Calculated properties

compound, space group, functional, shear modulus G [GPa], elastic modulus [GPa]
Mg19OsS20 (magnesium osmium sulfide), #166, r2SCAN+rVV10, 58, 141
RbPt3In5Ga, Pmmn, r2SCAN+rVV10, 17, 46